{"compound": "NiZnGeO4", "space_group": "P4122", "method": "HSE06 hybrid DFT", "largest sphere-integrated Ni moment magnitude [Bohr magnetons]": 1.70}
{"compound": "MgGe4V2O12", "space_group": "P1", "method": "HSE06 hybrid DFT", "largest sphere-integrated V moment magnitude [Bohr magnetons]": 1.51}
{"compound": "CeV3B4O12", "space_group": "R32", "method": "HSE06 hybrid DFT", "largest sphere-integrated V moment magnitude [Bohr magnetons]": 1.55, "largest sphere-integrated Ce moment magnitude [Bohr magnetons]": 0.95}
{"compound": "FrMnMo2O8", "space_group": "C2/m", "method": "HSE06 hybrid DFT", "largest sphere-integrated Mn moment magnitude [Bohr magnetons]": 3.32}